DFT results

Formula  Space group  System  Method  Remark  Result  expt.
hexagonal Sm₃AgSiS₇  P6₃  at a temperature of 600 K  r2SCAN meta-GGA  -  κ_L,a 0.86 W m-1 K-1; lattice thermal conductivity along the b axis 0.86 W m-1 K-1; c-axis phonon thermal conductivity k_ph 1.8 W m-1 K-1  -
BaAgP3O9  P212121  -  r2SCAN meta-GGA  -  phonon frequency ω of the mode with the highest Raman intensity 669 1/cm; Raman peak area percent (strongest line) 22; scattering efficiency of the strongest Raman-active phonon 53 ×10⁻⁹ per cm per sr; Raman efficiency summed over all modes 240 ×10⁻⁹ per cm per sr; average electronic contribution to the dielectric constant 2.67  -
AgInSnSe4  Imma  -  r2SCAN+rVV10  -  mean Ag on-site force constant 56 N/m; mean In on-site force constant 105 N/m; mean Sn on-site force constant 130 N/m; mean Se on-site force constant 112 N/m  -
tetragonal Li₂PdF₆  P4₂/mnm  -  r2SCAN meta-GGA  -  minimum Pd–F interatomic distance 1.92 Å; minimum Li–F interatomic distance 2.00 Å  -
rhombohedral ScInS₂  R3m  -  r2SCAN meta-GGA  signs depend on the cell's orientation  ionic Pockels tensor component r33^ion 22.7 pm/V; ionic Pockels tensor component r13^ion 7.42 pm/V; ionic Pockels tensor component r22^ion -4.90 pm/V; ionic Pockels tensor component r51^ion -1.68 pm/V  -
monoclinic Cu₂Ga₂SeS₃  C2  -  r2SCAN meta-GGA  -  Cu-projected ⟨ω_ph⟩ 118 1/cm; Ga-projected ⟨ω_ph⟩ 179 1/cm; Se-projected ⟨ω_ph⟩ 170 1/cm; S-projected ⟨ω_ph⟩ 281 1/cm  -
tetragonal Mg₂ZnCrN₄  I4̄2m  -  r2SCAN meta-GGA  -  frequency of the most intense IR-active phonon 718 1/cm; highest infrared intensity among the vibrational modes 5130 km/mol; total IR intensity 9794 km/mol; highest LO frequency of the IR-active modes 864 1/cm  -
tetragonal AgPdRhF₆  P4₂nm  -  r2SCAN meta-GGA  has imaginary modes  most imaginary phonon frequency -40 1/cm; phonon cutoff frequency 507 1/cm  -
double perovskite Cs₂NaSmCl₆  -  holes in the valence band  r2SCAN + SOC  -  maximum S²σ/τ at room temperature 26 ×10¹⁰ W/(m K² s); maximum S²σ/τ at 600 K 39 ×10¹⁰ W/(m K² s); maximum S²σ/τ at 900 K 43 ×10¹⁰ W/(m K² s)  -
monoclinic Cu₂HgSiTe₂S₂  C2  -  r2SCAN meta-GGA  -  hull distance 76 meV atom⁻¹; cohesion energy 3.21 eV atom⁻¹; D_calc 6.01 g cm⁻³; ΔE_f with SOC -0.288 eV atom⁻¹  -
tetragonal Li₄UO₅  I4/m  -  r2SCAN meta-GGA  -  E_form -2.7 eV atom⁻¹  formation enthalpy -2639.4 kJ/mol, or -2.7356 eV/atom (298.15 K, solution calorimetry)
monoclinic MnSn(PO₄)₂  P2₁/m  -  r2SCAN+U  without LO-TO splitting  maximum zone-center phonon frequency (no LO-TO splitting) 1253 1/cm  -
AgCu2NbSe4  P-42m  at 600 K  r2SCAN+rVV10  -  upper cut-off frequency enclosing 50% of the integrated spectral thermal conductivity κ(ω) for 100 nm grains 32 1/cm; upper cut-off frequency enclosing 90% of the integrated spectral thermal conductivity κ(ω) for 100 nm grains 68 1/cm  -
monoclinic Sr₂V₂O₇  C2/m  -  r2SCAN meta-GGA  -  mean Sr on-site force constant 114 N/m; mean V on-site force constant 801 N/m; mean O on-site force constant 239 N/m  -
trigonal AlSiSe₃  P3̄1m  -  r2SCAN+rVV10  -  Al-projected ⟨ω_ph⟩ 243 1/cm; Si-projected ⟨ω_ph⟩ 381 1/cm; Se-projected ⟨ω_ph⟩ 151 1/cm  -
AlTe  C2/m  -  r2SCAN+rVV10  -  one-dimensional r.m.s. amplitude of vibration of aluminum atoms at 0 K 0.057 Å; one-dimensional r.m.s. amplitude of vibration of tellurium atoms at 0 K 0.043 Å  -
Ca2OTe  P4/nmm  -  r2SCAN meta-GGA  -  Ca-projected ⟨ω_ph⟩ 191 1/cm; O-projected ⟨ω_ph⟩ 348 1/cm; Te-projected ⟨ω_ph⟩ 92 1/cm  -
2H-AgGaO₂  P6₃/mmc  -  r2SCAN + SOC  The undoped crystal's own electrons and holes change the coefficient by 10 μV/K or more up to 10¹⁸ per cm³ at 900 K, and the second set's often at heavier doping and lower temperature too. Those values hang on the gap, and on giving electrons and holes the same relaxation time. r2SCAN usually makes a gap too narrow. HSE06 gives these bands a gap of 2.05 eV  σ/τ (undoped, 900 K) 0.017 ×10¹⁸ per Ω m s  -
tetragonal Zr₃GeO₈  I4̄2m  -  r2SCAN meta-GGA  -  Fröhlich-model mass m* of valence-band holes 2.3 m_0; electron Fröhlich mass 1.5 m_0  -
cubic Cs₂KFeF₆  Fm3̄m  -  r2SCAN+U  -  phonon cutoff frequency 514 1/cm; phonon band center 201 1/cm; Debye characteristic temperature from the first moment of the phonon spectrum 385 K; widest phononic band gap 70 1/cm; vibrational energy at 0 K 37.3 meV atom⁻¹; specific heat at constant volume at 298 K 0.473 J g⁻¹ K⁻¹  -
hexagonal K₃Mo₂Br₉  P6₃/m  -  r2SCAN+U+rVV10  without LO-TO splitting  maximum zone-center phonon frequency (no LO-TO splitting) 251 1/cm  -
Sr2SiTe2S2  P21/m  -  r2SCAN+rVV10  -  one-dimensional r.m.s. amplitude of vibration of strontium atoms at 298 K 0.118 Å; one-dimensional r.m.s. amplitude of vibration of silicon atoms at 298 K 0.099 Å; one-dimensional r.m.s. amplitude of vibration of tellurium atoms at 298 K 0.123 Å; one-dimensional r.m.s. amplitude of vibration of sulfur atoms at 298 K 0.108 Å  -
trigonal Ba₂Zn₂Ga₂Cr₇Sn₂O₂₂  P3̄m1  at a temperature of 600 K  r2SCAN+U  -  phonon frequency below which 50% of the heat is carried 64 1/cm; phonon frequency below which 90% of the heat is carried 279 1/cm  -
ErCd  Pm-3m  -  r2SCAN meta-GGA  without LO-TO splitting  maximum zone-center phonon frequency (no LO-TO splitting) 113 1/cm  -